According to r²SCAN+rVV10, rhombohedral ordered AlP0.5Sb0.5 (#160) (-1.5% biaxial strain in the (10-10) plane) has a strain energy per atom of 5.094 meV per atom and a half-trace of the in-plane stress tensor (compression negative) of -2.238 GPa. At the DFT-HSE06 level, monoclinic Ra2Rb2S3 (#12) shows a theoretical E_g of 2.52 eV. According to DFT-r2SCAN, BaSrZn2O4 (Pmn21) has a harmonic mean of the directional hole effective masses of 1.368 m_e, a max. Γ phonon freq. (computed cell) of 662.5 cm^-1 and an energy relative to the composition-weighted average of SrZnO2 and BaZnO2 in their Pnma forms of 12.20 meV per atom. According to MS1, MgSc3Pt2 (P4/mmm) has a volume per atom of 19.3 Å³ per atom.